Compound; Symmetry; System; Theory; Remark; Result
β-Si₃N₄(0001) surface with 6.0 NH₂/nm² and 6.0 NH/nm²; -; "reaction N-SiH2(NEt2)* + NH2 → N-SiH(NEt2)* + NH3 (hydrogen abstraction by a radical; following N-H* + SiH2(NEt2)2 → N-SiH2(NEt2)* + HNEt2; the grafted Si is bonded to one NH of the surface), cell area 1.50 nm²"; transition-state theory on HSE06-D3(BJ)//r²SCAN+rVV10; not checked against measurements; log_10 k(400 °C) for barrier crossing by the adsorbed reactant (k in s⁻¹) 11.3
ZrSi2; Cmcm; interstitial Si; r²SCAN; this method missed its lab check on diffusion in compounds; "Em (∥ a) 0.85 eV; diffusion activation energy Q along the a axis, defect formation plus migration, stoichiometric composition at 300 °C 3.74 eV; Em along b 1.28 eV; b-axis diffusion activation energy, E_f + Em, stoichiometric crystal at 300 °C 4.17 eV; activation energy for migration along [001] 0.99 eV; activation energy for diffusion along c (formation + migration), stoichiometric crystal at 300 °C 3.88 eV"
amorphous InGaZnO4 (cooled at 3 K/ps); -; "Zn atom (bonded to 5 O; 2.26 Å from the defect) at an O vacancy holding one H (charge -1; as H on metal; the missing O was bonded to 1 In, 1 Ga and 2 Zn; nearest metals Ga at 1.2 Å, Ga at 1.7 Å, Ga at 2.8 Å, Zn at 3.0 Å and In at 3.3 Å)"; r²SCAN; "such values missed their lab check; a learned potential made the glass; it may ionize in a larger cell; metals trap two of the electrons, and in HSE06 such forms are almost never as stable as charge +1; the sign means little, as η is near 1"; "⁶⁷Zn quadrupole coupling constant (C_Q) -18.3 MHz; ηQ 0.99"
non-crystalline In-Ga oxide of metal composition In:Ga = 1:1; -; "Ga atom (bonded to 5 O; 3.71 Å from the defect) at an O vacancy holding one H (charge -1; as H on metal; the missing O was bonded to 1 In and 2 Ga; nearest metals Ga at 1.9 Å, Ga at 2.0 Å, In at 2.2 Å, In at 3.1 Å and Ga at 3.2 Å)"; r²SCAN; "such values missed their lab check; a learned potential made the glass; it may ionize in a larger cell; metals trap two of the electrons, and in HSE06 such forms are almost never as stable as charge +1"; "⁷¹Ga QCC (C_Q) 17.4 MHz; ηQ 0.12"